| compound | space group | case | method | remark | result |
|---|---|---|---|---|---|
| elementary step SiH₂Cl₂* → SiHCl₂* + H* on the Co/Si-terminated CoSi(100) surface precovered by 2.6 acac nm⁻² | - | 1.56 nm² cell, acac: acetylacetonate | RPBE//rev-vdW-DF2 | not checked against measurements; it may split as it lands | ΔrE for separately adsorbed species -0.33 eV |
| (100) face of TiN with no adsorbed species | - | one impact of a neutral 50 eV Ar atom, incident along the normal, aimed at a point 0.1 Å from the middle of the widest gap between the top atoms, on a line that passes 1.40 Å from N at the top and 1.58 Å from N at the top, slab at 0 K, depths below the host's highest atom, negative above it | r²SCAN molecular dynamics | one trajectory, not a mean | slab kinetic energy at 0.8 fs 0.00 eV; slab kinetic energy at 5 fs 0.00 eV; slab kinetic energy at 9.2 fs 0.00 eV; slab kinetic energy at 13.4 fs 0.02 eV; slab kinetic energy at 17.8 fs 0.51 eV; slab kinetic energy at 22.8 fs 4.01 eV |
| w-aluminum nitride | - | molybdenum replacing aluminum, charge -1, spin 2, about C1 symmetry, nucleus: Al with 4 N at 1.86 to 1.91 Å, 3.17 Å from the atom with the most spin | HSE06 | the sign means little, as η is near 1 | aluminum-27 nuclear quadrupole coupling eQV_zz/h -3.56 MHz; asymmetry parameter η 0.96 |
| alpha-quartz silica | P3₂21 | boron–lithium complex (B_Si–Liᵢ), charge +1, spin 1/2, about C1 symmetry, nucleus: Li with 4 O at 1.90 to 2.07 Å, part of the defect, 1.9 Å from the atom with the most spin | PBEsol on HSE06 geometries | - | ⁷Li Fermi contact coupling A_iso -2.57 MHz; lithium-7 axial hyperfine parameter (A∥ − a_iso)/2 2.63 MHz; ⁷Li quadrupole coupling constant (QCC) 0.11 MHz; net spin within the atom's Voronoi cell 0.000 electrons |
| aqueous conversion of [Mn(C2H5O7P2)(H2O)4]⁻ (octahedral, sextet, ligand bound by 2 phosphoryl O, protonated at alcohol O and phosphoryl O) to [Mn(C2H5O7P2)(H2O)3]⁻ (octahedral, sextet, ligand bound by 3 phosphoryl O, protonated at alcohol O and phosphoryl O) | - | balanced by liquid water; ligand, in any protonation state: 1-hydroxyethane-1,1-diphosphonate | r²SCAN-D4/SMD//B3LYP-D4 with no outer waters | not checked against measurements | ΔG⦵ at 25 °C 4.8 kJ mol⁻¹ |
| 4H-silicon carbide | P6₃mc | boron–phosphorus complex (B_C–P_Si), 4H polytype, charge +1, spin 1/2, on the quasi-cubic site of C and the quasi-cubic site of Si, about C1 symmetry, nucleus: P with 3 C at 1.82 Å and 1 B at 1.87 Å, part of the defect, 1.87 Å from the atom with the most spin | PBEsol on HSE06 geometries | the isotropic part lacks core polarization; in a test radical the isotropic part was over 25% off the all-electron value | isotropic component of the phosphorus-31 hyperfine tensor -26.8 MHz; ³¹P dipolar HFC A_dip (A∥ = A_iso + 2A_dip) -0.95 MHz |
| luzonite Ga₀.₇₅Al₀.₂₅As | - | silver interstitial defect, an ordered alloy, with the pure elements as reservoirs | r²SCAN with HSE06 band edges | a lower state may be missing; not checked against measurements | defect formation energy E^f for a mid-gap Fermi level 2.14 eV; defect charge state q (EF at midgap) 1 e |
| amorphous Ga-Zn oxide (Ga:Zn = 1:5) | - | O atom (bonded to 1 Ga and 3 Zn; 3.04 Å from the defect) at an O vacancy (charge +2; the missing O was bonded to 4 Zn; nearest metals Zn at 1.9 Å, Zn at 2.0 Å, Zn at 2.3 Å, Zn at 2.4 Å and Ga at 2.9 Å) | r2SCAN | such values missed their lab check; a learned potential made the glass | ¹⁷O QCC (C_Q) 3.45 MHz; electric field gradient asymmetry parameter 0.50 |
| dissociation of adsorbed COOH into adsorbed CO₂ and H on CO-precovered Ru(101̄5) (8.9 CO per nm²) | - | 1.35 nm² cell | RPBE//rev-vdW-DF2 | not checked against measurements; the layer rearranges into a higher form than its reference, and a lower one may exist; the search may have missed a lower arrangement of the layer | ΔrE for separately adsorbed species 0.19 eV |
| cubic yttrium oxide | Ia3̄ | oxygen–oxygen complex (Oᵢ–Oᵢ), charge -1, spin 1/2, about C1 symmetry, nucleus: Y with 7 O at 2.23 to 2.37 Å, 2.26 Å from the atom with the most spin | HSE06 | this charge is never the stable one | net spin within the atom's Voronoi cell -0.009 electrons; PAW-sphere s spin population of the atom -0.002 electrons; p contribution to the site's PAW-sphere spin magnetisation -0.004 electrons; atomic d spin population ρd (PAW sphere) -0.009 electrons; f-electron spin density integrated over the atomic PAW sphere 0.001 electrons |
| the reaction Al(N(CH3)2)2(Cp)* → Al(N(CH3)2)(Cp)* + N(CH3)2* on Al-terminated NiAl(100) | - | - | RPBE//rev-vdW-DF2 | an adsorbate's ring lies on the surface, and has nearly left its metal | activation energy from the adsorbed reactant 0.75 eV |
| hexagonal lanthanum oxide | P3̄m1 | titanium replacing lanthanum, net spin 0 μB at charge -1 and 1 μB at charge -2 | r2SCAN | the spin is unsure; a lower electronic state was found; such values missed their lab check | Franck–Condon energy EFC in final charge state -1, from the ground-state geometry of initial charge state -2 0.89 eV; dimensionless Huang–Rhys coupling constant S for the defect relaxing in charge state -1 from its charge -2 geometry 24; effective harmonic phonon energy of the q = -1 potential energy curve in the -1/-2 configuration coordinate diagram 31 meV; effective harmonic phonon energy of the q = -2 potential energy curve in the -1/-2 configuration coordinate diagram 23 meV |
| a Si dangling bond (backed by three O) near the interface of SiO2 on Si0.5Ge0.5(001) strained to Si | - | 3.6 Å into the amorphous SiO2 from interface 2, total charge 0, reaction: Si-H + HCl → Si-Cl + H2 | r²SCAN+rVV10 | one path at one site in one model; not checked against measurements | ETS − EIS 1.57 eV |
| B-Ta2O5 | C2/c | Pd on Ta's site | r2SCAN | the spin is unsure | no. of unpaired e⁻ (charge +2) 3; no. of unpaired e⁻ (charge +1) 2; no. of unpaired e⁻ (charge 0) 1; no. of unpaired e⁻ (charge -1) 0.0; no. of unpaired e⁻ (charge -2) 1; no. of unpaired e⁻ (charge -3) 2 |
| NiSi2 | Fm-3m | randomly placed Al atoms on Si sites, 12.1 per 100 lattice sites, or 18% of the Si sites | r²SCAN on PBEsol geometries | - | approximate relative contribution of nickel to the PDOS at EF 67 %; approximate relative contribution of silicon to the PDOS at EF 30 %; approximate relative contribution of aluminum to the PDOS at EF 3 % |
| ordered Ga₀.₅Al₀.₅Sb | P4̄m2 | rhenium replacing gallium, an ordered alloy | DD-RSH-CAM | spin-orbit coupling matters here, and is left out; less sure for a partly filled d or f shell; a charge may not be stable | (0/-) charge transition level above the VBM 1.13 eV; (0/-) charge transition level below the CBM 0.03 eV |